{"formula": "magnesium niobium oxide (Mg3Nb6O11)", "sg": "P-3m1", "case": "(01-11) facet, terminated by half a layer of Mg over Nb4O5, from the bulk band edges", "xc": "HSE06", "EA [eV]": 2.93}
{"formula": "LaNiSb", "sg": "F-43m", "case": "(100) surface, ending in LaSb over Ni, from the bulk band edges", "xc": "r²SCAN", "EA [eV]": 2.73}